DFT results

| Compound | Symmetry | System | Theory | Remark | Result |
|---|---|---|---|---|---|
| Ge3Si3N8 | Cc, No. 9 | Ga at the Ge position (site 1 of 3), 1 out of 6 | PBEsol | doubtful | cell spin magnetic moment 0.499 μ_B; largest atomic spin magnetic moment 0.089 μ_B |
| InAlP2 | P3m1, No. 156 | neutral vacant Al site (site 1 of 2), calculated in a cell of 32 atoms | r2SCAN | doubtful: the moment doesn't fit the electron count, so bands are partly filled on this k-mesh | cell spin magnetic moment 1.553 μ_B; largest atomic spin magnetic moment 0.236 μ_B |
| Hf3TiS8 | P2/m, No. 10 | neutral vacant S site (site 1 of 4), calculated in a cell of 24 atoms | r²SCAN+D3(BJ) | doubtful | cell spin magnetic moment 1.999 μ_B; largest atomic spin magnetic moment 0.715 μ_B |
| KRbSn2O3 | R-3m, No. 166 | neutral vacant Sn site, calculated in a cell of 28 atoms | PBE | doubtful: the moment doesn't fit the electron count, so bands are partly filled on this k-mesh | cell spin magnetic moment 1.033 μ_B; largest atomic spin magnetic moment 0.061 μ_B |
| SiGeN2O | P21, No. 4 | F at the O position, x_F = 25% | PBE | - | cell spin magnetic moment 1 μ_B; largest atomic spin magnetic moment 0.126 μ_B |
| ThHf2O6 | P-31m, No. 162 | N at the O position, x_N = 5.56% | PBEsol | - | cell spin magnetic moment 1 μ_B; largest atomic spin magnetic moment 0.595 μ_B |
| PbMnI4 | R-3m, No. 166 | Br at the I position (next to 3 Mn), 1 out of 16 | LDA | - | cell spin magnetic moment 20 μ_B; largest atomic spin magnetic moment 4.777 μ_B |
| CdHg6Se2Te5 | R3m, No. 160 | Sb at the Te position (site 5 of 5), x_Sb = 6.67% | PBEsol | doubtful | cell spin magnetic moment 0.006 μ_B; largest atomic spin magnetic moment 0.001 μ_B |
| LiC | Immm, No. 71 | Al at the C position, -1.5% biaxial strain in the (100) plane, 1/16 doping | PBE | - | cell spin magnetic moment 0.929 μ_B; largest atomic spin magnetic moment 0.058 μ_B |
| HfTi3O8 | Cmmm | V substituting for Ti (site 1 of 2), 1 in 6 | WC | - | cell spin magnetic moment 1 μ_B; largest atomic spin magnetic moment 0.849 μ_B |
| Hf2SnSiO8 | I-4m2, No. 119 | Bi at the Sn position, 1 out of 4 | PBE | - | cell spin magnetic moment 1 μ_B; largest atomic spin magnetic moment 0.177 μ_B |
| Sr2H3I | P-3m1, No. 164 | neutral vacant H site (12-fold site), calculated in a cell of 24 atoms | PBE+D4 | doubtful: the moment doesn't fit the electron count, so bands are partly filled on this k-mesh | cell spin magnetic moment 0.852 μ_B; largest atomic spin magnetic moment 0.134 μ_B |
| LiAgTaNbO6 | C2, No. 5 | neutral native Nb interstitial, calculated in a cell of 30 atoms | PBE | - | cell spin magnetic moment 1 μ_B; largest atomic spin magnetic moment 0.441 μ_B |
| Cd2SeS | P-4m2, No. 115 | N at the Se position (site 2 of 2), 1 out of 6 | PW91 | doubtful | cell spin magnetic moment 0.487 μ_B; largest atomic spin magnetic moment 0.110 μ_B |
| lithium indium oxide (LiInO2) | P4/nmm, No. 129 | Mn at the Li position, doped with 25% manganese, biaxially strained by +1.5% in the ordered crystal's own (001) plane | PBE+D3(BJ) | doubtful: the moment doesn't fit the electron count, so bands are partly filled on this k-mesh | cell spin magnetic moment 4.935 μ_B; largest atomic spin magnetic moment 4.155 μ_B |
| LiCr3O8 | Pnnm | neutral Cr vacancy (4-fold site), 48-atom cell | r²SCAN+rVV10 | not the ground state | cell spin magnetic moment 10 μ_B; largest atomic spin magnetic moment 2.283 μ_B |
| K2TaNbO6 | Fm-3m | neutral K vacancy, 40-atom cell | PBEsol | doubtful | cell spin magnetic moment 0.155 μ_B; largest atomic spin magnetic moment 0.007 μ_B |
| InGa2P3 | I-4m2, No. 119 | neutral vacant In site, calculated in a cell of 30 atoms | LDA | - | cell spin magnetic moment 1.015 μ_B; largest atomic spin magnetic moment 0.164 μ_B |
| zinc-blende magnesium selenide | - | neutral vacant Mg site, calculated in a cell of 32 atoms | PBEsol | - | cell spin magnetic moment 2 μ_B; largest atomic spin magnetic moment 0.231 μ_B |
| magnesium aluminum oxide spinel | - | neutral vacant Al site, calculated in a cell of 28 atoms | r2SCAN | - | cell spin magnetic moment 3 μ_B; largest atomic spin magnetic moment 0.411 μ_B |
| Pb2SnI6 | P3m1, No. 156 | Bi at the Pb position (site 2 of 2), 1 out of 8 | PBE+D3(BJ) | doubtful: the moment doesn't fit the electron count, so bands are partly filled on this k-mesh | cell spin magnetic moment 0.653 μ_B; largest atomic spin magnetic moment 0.192 μ_B |
| Mn2HfTiO6 | R3, No. 146 | Nb at the Hf position, 1 out of 4 | LDA | - | cell spin magnetic moment 0.998 μ_B; largest atomic spin magnetic moment 3.952 μ_B |
| HZO (HfZrO4) | P-4m2, No. 115 | N at the O position (10-fold site), x_N = 12.5% | LDA | - | cell spin magnetic moment 1 μ_B; largest atomic spin magnetic moment 0.486 μ_B |
| Sb4S3Te3 | - | Br substituting for S (5-fold site) in a sheet, 1 in 6 | HSE06 | doubtful | cell spin magnetic moment 0.000 μ_B; largest atomic spin magnetic moment 0.000 μ_B |
| CaGa4O7 | C2/c, No. 15 | neutral vacant Ga site (site 2 of 2), calculated in a cell of 24 atoms | PBEsol+D3(BJ) | - | cell spin magnetic moment 3 μ_B; largest atomic spin magnetic moment 0.455 μ_B |
| BiSbTe3 | - | Si at the Bi position in a sheet, x_Si = 25% | r²SCAN+D3(BJ) | doubtful: the moment doesn't fit the electron count, so bands are partly filled on this k-mesh | cell spin magnetic moment 0.860 μ_B; largest atomic spin magnetic moment 0.128 μ_B |
| Ga2Al3As5 | Cm | Pb substituting for Ga (site 2 of 2), 1 in 6 | PBEsol+D3(BJ) | doubtful | cell spin magnetic moment 0.000 μ_B; largest atomic spin magnetic moment 0.000 μ_B |
| germanium(IV) nitride (Ge3N4) | P31c, No. 159 | neutral vacant Ge site (site 2 of 2), calculated in a cell of 28 atoms | PBE | - | cell spin magnetic moment 4 μ_B; largest atomic spin magnetic moment 0.316 μ_B |
| InGaAl2O6 | R3, No. 146 | neutral vacant Al site (site 1 of 2), calculated in a cell of 40 atoms | r2SCAN | - | cell spin magnetic moment 2.999 μ_B; largest atomic spin magnetic moment 0.456 μ_B |
| GaAl7N8 | Pm, No. 6 | C at the N position (site 2 of 8), x_C = 6.25% | PBEsol | doubtful | cell spin magnetic moment 0.999 μ_B |
| NaAuF4 | I4/mcm | neutral F interstitial, 24-atom cell | r²SCAN+D3(BJ) | - | cell spin magnetic moment 0.999 μ_B; largest atomic spin magnetic moment 0.383 μ_B |
| B2NP | Cm, No. 8 | neutral vacant P site (site 2 of 3), calculated in a cell of 36 atoms | PBEsol | - | cell spin magnetic moment 0.999 μ_B; largest atomic spin magnetic moment 0.275 μ_B |